| compound | symmetry | method | remark | E_f [eV/atom] |
|---|---|---|---|---|
| BaNi2GeIn | #107 | WC | doubtful: it includes the strain energy of another functional's geometry | -0.33 |
| AsSbSe3 | #62 | PBEsol+D3(BJ)-ATM | doubtful: it includes the strain energy of another functional's geometry | -0.16 |
| FePb2TaO6 | #225 | DFT-PBE | not the ground state | -1.75 |
| LiNiSi2 | #63 | SCAN | doubtful: it includes the strain energy of another functional's geometry | -0.25 |
| ordered Si0.5Ge0.5O2 | #4 | SevenNet-0 (machine-learned potential) | - | -2.23 |
| VTaHfC3 | #156 | PET-OMat-S (machine-learned potential) | - | -0.69 |
| Ga2AlPAs2 | #44 | PET-OMat-S (machine-learned potential) | - | -0.42 |
| Ti2CuAl | #123 | DFT-PBE | doubtful: it includes the strain energy of another functional's geometry | -0.23 |